Simulation summary

formula; space group; case; method; remark; result
MgO; -; Cl replacing O, charge +1, no free-carrier scattering, 1e20 defects/cm³; PBEsol (partly with r2SCAN force constants) + T-matrix and Boltzmann transport; the same calculation in r2SCAN missed its lab check on dopants that give free carriers; lattice thermal conductivity at 300 K (with only the defect's mass change) 50.5 W/(m K)
3C-SiC; F4̄3m; B replacing Si, charge -1, no free-carrier scattering, 1e20 defects/cm³; HSE06 (partly with r2SCAN force constants) + T-matrix and Boltzmann transport; "the same calculation in r2SCAN missed its lab check on dopants that give free carriers; the defect's scattering is probably a little low"; "lattice thermal conductivity at 300 K (free paths limited by boundaries to 20 nm) 35.0 W/(m K); lattice thermal conductivity at 300 K (free paths limited by boundaries to 100 nm) 97.6 W/(m K); lattice thermal conductivity at 300 K (free paths limited by boundaries to 1000 nm) 231 W/(m K)"